Sc3NiRh (P21/m) / r2SCAN / lightness in the CIE L*a*b* color space 77 / CIELAB a* -1 / b* 6 / chroma C* 6
CaLa2InN (P4/mmm) / r2SCAN+rVV10 / lightness in the CIE L*a*b* color space 74 / CIELAB a* 0.00 / b* 3 / chroma C* 3
Ca2La4Bi3N2 (I4/mmm) / r2SCAN+rVV10 / lightness in the CIE L*a*b* color space 65 / CIELAB a* 2 / b* -7 / chroma C* 7
AlNb2Ta8 (P-1) / r2SCAN / lightness in the CIE L*a*b* color space 79 / CIELAB a* 3 / b* 7 / chroma C* 7